DFT results

Calculations on a neutral As vacancy (site 6 of 7) in Ga4B3As7 [Cm] (42-atom cell, from the pure elements) with DFT-LDA (remark: doubtful: it includes the strain energy of another functional's geometry) yield a formation energy of 2.12 eV. Calculations on neutral interstitial Si in Ge₅Si [#155] (48-atom simulation cell, Ge-rich chemical potentials) with PET-MAD-S 1.6 (machine-learned potential) yield a formation energy of 3.58 eV. With hybrid DFT (HSE06), we obtain for a neutral Mg vacancy (10-fold site) in Mg₄Au₂In [#166] (vs. pure elements, 28 atoms/cell) (remark: doubtful: it includes the strain energy of another functional's geometry) a formation energy of 0.54 eV. Calculations on a neutral Ga vacancy (site 1 of 5) in Ga₅Al₃P₅As₃ [#1] (vs. pure elements, 32 atoms/cell) with DFT-LDA (remark: doubtful: it includes the strain energy of another functional's geometry) yield a formation energy of 3.12 eV. Calculations on a neutral Ta interstitial in MoTaS2Se2 [P-6m2] (24-atom cell, from the pure elements) with r²SCAN+D3(BJ) yield a formation energy of 0.27 eV. Calculations on a neutral Sr vacancy in SrCa₂Al [#123] (vs. pure elements, 32 atoms/cell) with DFT (r2SCAN) yield a formation energy of 0.76 eV. Calculations on a neutral Ga-on-Mg antisite defect (site 4 of 5) in Mg₁₄GaSn [#123] (vs. pure elements, 32 atoms/cell) with DFT (PBEsol) yield a formation energy of -0.15 eV. Calculations on a neutral La vacancy in LaRhSn3 [I4mm] (25-atom cell, from the pure elements) with hybrid DFT (HSE06) (remark: doubtful: it includes the strain energy of another functional's geometry) yield a formation energy of 3.58 eV. Calculations on a neutral Ga vacancy (site 2 of 4) in La₂Au₃Ga₅ [#115] (vs. pure elements, 30 atoms/cell) with DFT (r2SCAN) yield a formation energy of 0.81 eV. With DFT (r2SCAN), we obtain for a neutral Ge vacancy (8-fold site) in Y₂Sc₄Ge₃O₂ [#139] (vs. pure elements, 33 atoms/cell) a formation energy of 4.07 eV. Calculations on a neutral P-on-Al antisite defect (site 3 of 6) in Al₃PAs₂ [#6] (vs. pure elements, 48 atoms/cell) with DFT (r2SCAN) yield a formation energy of 3.25 eV. With hybrid DFT (HSE06), we obtain for a neutral C vacancy in a sheet of CoC₄N₂H₄Cl₂ (vs. pure elements, 26 atoms/cell) (remark: doubtful) a formation energy of 3.43 eV.